First-principles data

| crystal | case | functional | remark | result |
|---|---|---|---|---|
| amorphous oxide with a metal composition of In:Ga:Zn = 1:1:2 | O atom (bonded to 1 In, 2 Ga and 1 Zn; 3.41 Å from the defect) at an O vacancy (charge 0; the missing O was bonded to 2 In and 1 Ga; nearest metals In at 2.0 Å, In at 2.4 Å, Ga at 2.6 Å, Zn at 3.1 Å and In at 3.8 Å) | LAK on r2SCAN geometries | such values missed their lab check; a learned potential made the glass | nuclear quadrupole coupling constant C_Q of ¹⁷O 2.32 MHz |
| bare TiN(100) | reaction Mo(C6H6)2 → C12H11Mo* + H* (by C-H scission, on the surface's metal atoms) at a full inhibitor layer of bis(dimethylamino)dimethylsilane (bound by SiMe2(NMe2)2 → SiC4H12N* + C2H6N*; 1.1 per nm²), 1.78 nm² cell, gas at 10 Pa | transition-state theory on optB88-vdW//r2SCAN+rVV10 | not checked against measurements; a structure isn't fully relaxed; assumes that the H is carried off; from a constrained structure, not a true saddle; its electronic state is in doubt; with estimated vibrations | base-10 logarithm of the per-site net rate in s⁻¹ at 150 °C, assuming no competing reactions -13.3; base-10 logarithm of the per-site net rate in s⁻¹ at 250 °C, assuming no competing reactions -10.8; base-10 logarithm of the per-site net rate in s⁻¹ at 350 °C, assuming no competing reactions -9.0 |